DFT results

We ran HSE06 on Fr9Bi2Sb [Immm] (-0.75% biaxial strain in the (010) plane) and found that its theoretical lowest direct band-gap energy E_dir is 0.466 eV, its strain energy Es is 0.106 meV per atom and its half-trace of the in-plane stress tensor (compression negative) is -0.042 GPa.
When Mg3Hg3S4Se2 [P3m1] is calculated with r2SCAN, the isotropic shear modulus μ (Hill approximation) is 16.47 GPa, the Young's modulus E in the Hill approximation is 44.95 GPa, the stiffness matrix element C11 is 78.75 GPa, the stiffness matrix element C12 is 47.07 GPa and the stiffness matrix element C13 is 39.50 GPa.
When RhCo3C [Pm-3m] (at the lattice parameters of RhCo3N) is calculated with HSE06, the theoretical Eg is 0.00 eV.
We ran PBEsol on Cs2HfF4Br2 [C2/m] and found that its lowest zone-centre optic mode frequency (negative when imaginary) is 19.56 cm-1.
When CdPb3Zn4Se8 [P3m1] is calculated with CAM-B3LYP+SOC, the cell volume per atom is 29.3 Å3/atom.
We ran r2SCAN on V3NbAl2N2 [P3m1] (+3% biaxial strain in the (11-20) plane, other dimensions held) and found that its nearest-neighbor distance averaged over all atoms is 2.241 angstrom, its distance from vanadium to the closest atom in its first coordination shell is 2.015 angstrom and its maximum distance from V to its first-shell neighbors is 2.044 angstrom.
When B-Ta2O5 (under biaxial strain of +2% in the (100) plane) is calculated with PBEsol (remark: doubtful), the electron effective mass is 1.35 m_e.
When C11H7AuIN [P-1] is calculated with rVV10, the theoretical Eg is 2.40 eV.